First-principles data

Within GAM, intermetallic RuRh3 (space group P63/mmc, no. 194) is found to have a D(E) averaged from about 0.2 eV below to about 0.2 eV above E_F of 1.567 states/eV per atom.
Within GAM, a (100) slab of barium platinum silicide (BaPtSi3) (space group I4mm, no. 107) (8.8 Å film) (remark: doubtful) is found to have a D(E) averaged from about 0.2 eV below to about 0.2 eV above E_F of 0.398 states/eV per atom.
intermetallic FeRhCo2 (space group I-4m2, no. 119) was studied in HSE06, where its D(E) averaged from about 0.2 eV below to about 0.2 eV above E_F equals 0.348 states/eV per atom, its spin polarisation of the electronic states near the Fermi level equals -41.09 % and its maximum site-projected spin moment equals 3.406 μ_B.
Within HSE06, a (11-20) slab of intermetallic MnFe2Ni (space group P3m1, no. 156) (3.7 Å film) is found to have a D(E) averaged from about 0.2 eV below to about 0.2 eV above E_F of 0.208 states/eV per atom, a spin polarisation of the electronic states near the Fermi level of 12.88 % and a maximum site-projected spin moment of 4.322 μ_B.
Within r²SCAN, the (11-20) surface of Cr2WMoN4 (space group P-6m2) (7.0 Å film) (remark: doubtful) is found to have a D(E) averaged from about 0.2 eV below to about 0.2 eV above E_F of 0.355 states/eV per atom, a spin polarisation of the electronic states near the Fermi level of 33.59 % and a maximum site-projected spin moment of 2.926 μ_B.
A (100) slab of intermetallic Cu5Sn (space group Cmmm, no. 65) (3.8 Å film) was studied in HSE03, where its D(E) averaged from about 0.2 eV below to about 0.2 eV above E_F equals 0.227 states/eV per atom.
A (101) slab of yttrium manganese germanide (YMnGe) (space group P4/nmm, no. 129) (10.3 Å film) was studied in PBEsol, where its D(E) averaged from about 0.2 eV below to about 0.2 eV above E_F equals 0.816 states/eV per atom, its spin polarisation of the electronic states near the Fermi level equals -19.41 % and its maximum site-projected spin moment equals 2.236 μ_B.
Within r2SCAN+SOC, a (010) slab of intermetallic PdAu2Sn4 (space group C2/m, no. 12) (6.3 Å film) is found to have a D(E) averaged from about 0.2 eV below to about 0.2 eV above E_F of 0.418 states/eV per atom.